First-principles data

[HSE06 hybrid DFT] Ba3Ta4TcO15 (space group P4/mbm): calculated min. direct gap = 2.08 eV, density = 7.78 g cm⁻³, signed distance to the hull of all other phases (positive above) = 26 meV per atom
[SCAN] Na26Al2P6Te7 (space group P-3): density = 2.59 g cm⁻³
[r2SCAN+rVV10] BaSn2Sb2 (space group P63/mmc): bulk elastic modulus = 39 GPa
[r2SCAN+U] LiNiO2 (space group I41/amd): signed distance to the hull of all other phases (positive above) = 8 meV per atom
[r2SCAN meta-GGA] CsLiMgH4 (space group R3m): calculated min. direct gap = 2.79 eV
[r2SCAN meta-GGA] V4ZnSi3 (space group C2/m, no. 12): total magnetic moment per atom = 0.0 μ_B/atom
[r2SCANh] Ca3N2 (space group Pn-3m, no. 224): calculated band gap Eg = 2.2 eV [lab value: Ca3N2 (α, anti-bixbyite, Ia-3): band gap = 1.55 eV]
[r2SCAN meta-GGA] CaMgFeTe3 (space group Pmc21): site magnetic moment (max.) = 3.35 μ_B, magnetic polarization J = 0.00 T, energy gain of the FM state over the most stable alternative spin configuration = -53 meV per magnetic atom
[r2SCAN+rVV10] ScCrTaO7 (space group C2/c, no. 15): volume = 13 Å³ per atom
[r2SCAN meta-GGA] MoB2O6 (space group C2, no. 5): density = 3.19 g cm⁻³, signed distance to the hull of all other phases (positive above) = 57 meV per atom, atomisation energy per atom = 6.17 eV per atom
[r2SCAN meta-GGA] Li2Cu2O3 (space group C2/c): volume = 10 Å³ per atom
[r2SCAN meta-GGA] AlTiTaN4 (space group Imma, no. 74): volume = 11 Å³ per atom
[r2SCAN meta-GGA] MnCr6VTe12 (space group P312, no. 149): volume = 26 Å³ per atom
[GGA-PBEsol] Ca2FeRh4B4 (space group Fmmm, no. 69): density = 6.94 g cm⁻³, signed distance to the hull of all other phases (positive above) = 49 meV per atom, DOS at the Fermi level = 0.31 per eV per atom
[r2SCAN meta-GGA] MnFeSi (space group Pnma, no. 62): formation energy = -0.4 eV per atom
[r2SCAN+rVV10] TbInZrS5 (space group P4/nmm): volume = 28 Å³ per atom
[r2SCAN meta-GGA] CoNi4 (space group R-3m, no. 166): bulk elastic modulus = 221 GPa
[r2SCAN meta-GGA] PdGaAlO5 (space group Pnnm, no. 58): calculated band gap Eg = 1.1 eV
[r2SCAN+U] NiAlTaO6 (space group P6_322, no. 182): volume = 10 Å³ per atom
[r2SCAN meta-GGA] Cu4Nb3WO12 (space group Cm, no. 8): formation energy = -2.0 eV per atom
[r2SCAN+rVV10] Sb2SiTe5 (space group P-1, no. 2): formation energy = 0.0 eV per atom
[r2SCAN+rVV10] HgC6As (space group P3): formation energy = 0.1 eV per atom
[r2SCAN meta-GGA] NiBe2 (space group P6_3/mmc, no. 194): formation energy = -0.3 eV per atom
[G₀W₀@r2SCAN, before the exciton] Mg4BeSi5F30 (space group R-3, no. 148): calculated G0W0 band gap without excitonic effects = 13.64 eV